{"compound": "β-Si₃N₄(101̄0) with a mixed termination of 4.5 NH₂ nm⁻² and 4.5 NH nm⁻²", "system": "etch step (*N)SiF3 + H2O(g) → *NH + SiF3(OH)(g) (H2O breaking the last Si-N back bond; once the site has reacted with 2 HF; the site also has a dative bond to *NH2), 1.32 nm² cell", "method": "HSE06-D3(BJ)//r²SCAN+rVV10 with a ωB97M-V cluster correction", "remark": "not checked against measurements", "pre-reaction adsorption energy (negative = favorable) [eV]": -0.62, "reaction energy from separated reactants to separated products [eV]": 0.02}
{"compound": "Si dangling bond with three C back-bonds where N replaces the Si, near a SiO₂/4H-SiC(112̄0) interface", "system": "0.8 Å into the 4H-SiC from interface 2", "method": "HSE06", "remark": "one site in one model", "net magnetic moment (spin only) in charge state -1 [Bohr magnetons]": 1, "distance from the N atom to its nearest bonded neighbor, C, in the -1 charge state [angstrom]": 1.479, "IAO charge of the N atom, charge state -1 [e]": -0.33, "max. Hirshfeld spin per atom (N, q = -1) [Bohr magnetons]": 0.51}
{"compound": "N on O's site with added H near the interface of amorphous HfO2 on amorphous In2O3", "system": "0.6 Å into the amorphous In2O3 from interface 1", "method": "HSE06", "remark": "one site in one model", "net magnetic moment (spin only) in charge state +2 [Bohr magnetons]": 0.00}
{"compound": "LiTaO3", "space_group": "R3c", "system": "cleavage on the (01-12) plane, LiNbO3-type structure, cut between atomic planes 1.03 Å apart, with Li outermost on one side and O on the other", "method": "r2SCAN", "energy per unit area to pull the two half-crystals rigidly apart by 1.4 Å [J/m²]": 2.635, "energy per unit area to pull the two half-crystals rigidly apart by 1.9 Å [J/m²]": 3.081, "energy per unit area to pull the two half-crystals rigidly apart by 2.6 Å [J/m²]": 3.391, "energy per unit area to pull the two half-crystals rigidly apart by 3.6 Å [J/m²]": 3.550}
{"compound": "the reaction SiH4* → SiH3* + H* on Si-terminated MnP-type RhSi(011) (axes b < a < c) precovered with 12.6 Si per nm²", "system": "1.58 nm² cell", "method": "rev-vdW-DF2", "remark": "not checked against measurements; the search may have missed a lower arrangement of the layer", "ΔE_rxn (species adsorbed separately) [eV]": -0.74}
{"compound": "a-GaZnO (Ga:Zn = 2:1)", "system": "O atom (bonded to 2 Ga and 1 Zn; 2.38 Å from the defect) at interstitial H (charge -1; as H on metal; nearest metals Ga at 1.6 Å, Zn at 2.1 Å, Ga at 2.3 Å, Ga at 2.9 Å and Ga at 3.1 Å)", "method": "HSE06 on r²SCAN geometries", "remark": "such values missed their lab check; a learned potential made the glass; usually not the lowest form at this charge; includes a lasting rearrangement of the glass", "electric quadrupole coupling constant C_Q of the O-17 nucleus [MHz]": 3.60}
{"compound": "bare Mo(110)", "system": "surface Mo atom (bonded to H and 10 Mo, and to C of the adsorbate; level with the adsorbate-free surface's top heavy atom; one of 2 alike) beside intact adsorbed (2,4-dimethylpentadienyl)(ethylcyclopentadienyl)ruthenium, coverage 0.89 per nm²", "method": "RPBE ΔSCF on r²SCAN+rVV10 geometries", "remark": "its lab check passed, but had no case like this; partly dissociated, with a bond stretched by over 18%", "Mo 3d5/2 BE (vs. EF, one-point calibration to experiment) [eV]": 227.76, "Mo 3d5/2 binding energy shift relative to the substrate peak [eV]": -0.13}
{"compound": "Zn2SnO4", "space_group": "P4122", "system": "interstitial Cu", "method": "G₀W₀@r²SCAN + r²SCAN relaxation energies", "remark": "a lower state may be missing; less sure for a partly filled d or f shell; the host's gap may be too narrow; not converged with the cell's size; not checked against measurements", "transition level ε(2+/+) measured from the VBM [eV]": 2.14}
{"compound": "amorphous phase of In-Ga-Zn-O with 2:3:1 cation stoichiometry", "system": "O atom (bonded to 3 Ga; 2.92 Å from the defect) at an O vacancy holding two H (charge +2; as one H on metal and a hydroxyl; the missing O was bonded to 2 In and 2 Ga; nearest metals Ga at 1.9 Å, Ga at 2.4 Å, In at 2.5 Å, In at 3.0 Å and In at 3.4 Å)", "method": "r2SCAN", "remark": "such values missed their lab check; a learned potential made the glass", "electric quadrupole coupling constant C_Q of the O-17 nucleus [MHz]": 6.45, "ηQ": 0.36}
{"compound": "the reaction Al(CH3CH(CH2)CH3)2Cl* → Al(CH3CH(CH2)CH3)Cl* + CH3CH(CH2)CH3* on Al/Ru-terminated RuAl(110)", "method": "harmonic transition-state theory on rev-vdW-DF2", "remark": "this method missed its lab check on barriers", "log10 of the rate constant of the forward reaction in s⁻¹ at 200 °C": 10.8, "log10 of the rate constant of the forward reaction in s⁻¹ at 300 °C": 11.2, "log10 of the rate constant of the forward reaction in s⁻¹ at 400 °C": 11.5, "log10 of the site-normalized backward rate constant in s⁻¹ at unit coverages, 300 °C": 8.0, "log10 of the reaction probability per gas-surface collision at 300 °C": 0.0}
{"compound": "clean Co(0001)", "system": "Cl atom (bonded to 3 Co of the surface) of the adsorbed product of the step MoO2Cl2 → MoO2Cl* + Cl*, coverage 1.19 per nm²", "method": "PBEsol ΔSCF on r²SCAN+rVV10 geometries", "remark": "not checked against measurements; the product may have lower forms", "BE(Cl 2p3/2) + Φ(adsorbate-free surface) − BE(Cl 2p3/2, Cl bonded to Mo in MoO₂Cl₂ gas) [eV]": -2.77}
{"compound": "F⁻ attack on a GaF₂(H₂O)-NHGa(OH)₂(H₂O) cluster representing GaN with Ga–N bond rupture in aqueous medium", "system": "3 further explicit waters, etchant at 1 mol/L, a path on which the metal first binds the new group", "method": "ωB97M-V/C-PCM//B3LYP-D4", "remark": "this method missed its lab check; the change with temperature is unreliable; the metal has fewer neighbors than in many solids, so may react far more easily than its film; the metal may hold too few waters; ωB97M-V's barriers on metals are below measured ones; forms with a further bridge, which can be much lower, were left out", "log₁₀(k_TST/s⁻¹) per bond (80 °C, [etchant] = 1 M)": 4.1}
{"compound": "α-cristobalite SiO2(101) with 4.9 single silanols per nm²", "system": "C atom (in a molecule with no bond to the surface; bonded to 3 H and Si; one of 2 alike) of intact adsorbed SiMe2(OMe)2, coverage 0.61 per nm²", "method": "PBEsol ΔSCF on r²SCAN+rVV10 geometries", "remark": "not checked against measurements", "core-level C 1s binding-energy shift (relative to C bonded to 3 H and Si in gaseous SiMe2(OMe)2) [eV]": 0.13}
{"compound": "InGaZnO4", "space_group": "P2/m", "system": "Li on Zn's site next to W on In's site, Ga and Zn ordered in rows, charge 0, spin 1, on the In site with 6 O at a mean 2.19 Å, about C1 symmetry, nucleus: In with 6 O at 2.14 to 2.23 Å, 3.33 Å from the atom with the most spin, mean of 2 alike", "method": "r²SCAN on HSE06 geometries", "remark": "sensitive to the k-mesh; the isotropic part lacks core polarization", "¹¹⁵In isotropic hyperfine constant [MHz]": 295, "¹¹⁵In dipolar hyperfine coupling T (A∥ = A_iso + 2T) [MHz]": 2.49}
{"compound": "a-InZnO (In:Zn = 1:2)", "system": "O atom (of those within 4 Å) whose 1s level changes most at an O vacancy (charge +2)", "method": "r2SCAN", "remark": "such values missed their lab check; a learned potential made the glass; some sites aren't minima in HSE06; some sites include a lasting rearrangement of the glass", "average absolute ¹⁷O quadrupole coupling constant C_Q for 31 sites [MHz]": 3.15, "¹⁷O NMR quadrupolar coupling magnitude abs(C_Q), lowest of 31 sites [MHz]": 1.29, "¹⁷O C_Q magnitude (max of 31 sites) [MHz]": 5.54, "standard deviation (1σ) of the magnitude of the ¹⁷O quadrupolar coupling constant C_Q over 31 sites [MHz]": 1.16, "3-site mean of the magnitude of C_Q = eQV_zz/h for O-17 bound to 2 In and 1 Zn [MHz]": 3.93, "8-site mean of the magnitude of C_Q = eQV_zz/h for O-17 bound to 2 In and 2 Zn [MHz]": 2.86}
{"compound": "MoH2Cp2 adsorbed on Si-terminated tetragonal MoSi2(112) precovered with 6.1 Cl per nm²", "system": "1.65 nm² cell", "method": "r²SCAN+rVV10//rev-vdW-DF2", "remark": "the same calculation in rev-vdW-DF2 missed its lab check on clean surfaces; the surface itself rearranges; includes a transfer of charge that depends on the cell, and is probably overstated; the search may have missed a lower arrangement of the layer; may include a further rebuilding of the surface", "adsorption energy E_ads (negative = bound) [eV]": -1.03}
{"compound": "ScI₃* → ScI₂* + I* on H-precovered Al/Sc-terminated Al₃Sc(111) (10.3 H/nm²)", "system": "1.16 nm² cell", "method": "harmonic transition-state theory on r²SCAN+rVV10//rev-vdW-DF2", "remark": "the same calculation in rev-vdW-DF2 missed its lab check on clean surfaces' barriers; the barrier may be too high, as the path starts above the reactants' lowest state; the saddle has no imaginary mode on a rigid slab; may be too fast, as any rise to the separated fragments isn't counted", "log10 of the rate constant of the forward reaction in s⁻¹ at 200 °C": 2.6, "log10 of the rate constant of the forward reaction in s⁻¹ at 300 °C": 4.3, "log10 of the rate constant of the forward reaction in s⁻¹ at 400 °C": 5.5, "log10 of the reactive sticking coefficient at 300 °C, neglecting site blocking by the layer": 0.0}
{"compound": "Co(tmeda)Cl2 adsorbed on Co/Si-terminated CoSi(100) precovered with 6.4 Cl per nm²", "system": "1.56 nm² cell, tmeda: tetramethylethylenediamine", "method": "RPBE//rev-vdW-DF2", "remark": "the same calculation in rev-vdW-DF2 missed its lab check on clean surfaces; it binds differently on the clean surface", "weakening of adsorption relative to the clean surface (positive if weaker) [eV]": 2.34}
{"compound": "rutile GeO₂ (P42/mnm) doped with Ta on 2.08% of the Ge sites (7.5×10²⁰ cm⁻³)", "system": "periodic array of neutral dopants, at the undoped r2SCAN lattice, no spin-orbit coupling", "method": "r2SCAN", "remark": "not checked against measurements; dopant states pin the Fermi level, so the carrier count is an estimate", "band centre of the lowest spin-majority Ta d band within the conduction band, measured from the valence band maximum [eV]": 2.96, "bottom of the lowest majority-spin Ta d level in the conduction band, above the valence band edge [eV]": 2.95, "top of the lowest tantalum d level, majority spin, in the conduction band, above the valence band edge [eV]": 2.98, "electron filling of the lowest-lying majority-spin tantalum d level within the conduction band [%]": 85, "Ta site-projected fraction of the lowest majority-channel Ta d-like CB state [%]": 74}
{"compound": "Cu(iPr-amd) adsorbed on Al/Cu-terminated η2-CuAl(001) (axes b < c < a)", "system": "iPr-amd: N,N'-diisopropylacetamidinate", "method": "RPBE//rev-vdW-DF2", "remark": "the same calculation in rev-vdW-DF2 missed its lab check", "adsorption energy E_ads (negative = bound) [eV]": -2.65, "formation energy referenced to solid Cu and gas-phase CH₄, NH₃ and H₂ [eV]": 8.21}
{"compound": "gaseous MoCl3(NCMe)2", "system": "name: bis(acetonitrile)trichloromolybdenum", "method": "binary-encounter-Bethe (BEB) theory on G0W0 levels//ωB97X-D3(BJ)", "remark": "not checked against measurements", "Maxwellian electron-impact ionization rate coefficient at Te = 2 eV [m³/s]": 1.7e-15, "Maxwellian electron-impact ionization rate coefficient at Te = 3 eV [m³/s]": 1.1e-14, "Maxwellian electron-impact ionization rate coefficient at Te = 5 eV [m³/s]": 5.6e-14, "Maxwellian electron-impact ionization rate coefficient at Te = 10 eV [m³/s]": 2.5e-13}
{"compound": "adlayer of TiCp on Si/Ti-terminated Ti5Si3(0001)", "system": "1.44 nm² cell", "method": "rev-vdW-DF2", "remark": "not checked against measurements; at best metastable in rev-vdW-DF2", "integral formation energy per adsorbate at 4.9 nm⁻², Ti(s)/CH₄(g)/H₂(g) references [eV]": 4.26}
{"compound": "a-GaZnO (Ga:Zn = 1:2)", "system": "Zn atom (bonded to 3 O and 1 H; to 4 O without the defect; 1.68 Å from the defect) at interstitial H (charge -1; as H on metal; nearest metals Ga at 1.7 Å, Zn at 1.7 Å, Ga at 2.6 Å, Zn at 2.9 Å and Zn at 3.3 Å)", "method": "LAK on r²SCAN geometries", "remark": "such values missed their lab check; a learned potential made the glass; usually not the lowest form at this charge", "⁶⁷Zn NQCC (C_Q) [MHz]": -18.9}
{"compound": "monoclinic O₂Zr", "space_group": "P2₁/c, no. 14", "system": "yttrium–niobium complex (Y_Zr–Nb_Zr), charge +1, spin 1/2, about C1 symmetry, nucleus: Y with 7 O at 2.18 to 2.36 Å, part of the defect, 2.36 Å from the atom with the most spin", "method": "DD-PBE0 on HSE06 geometries", "Voronoi spin population of the atom [electrons]": -0.005}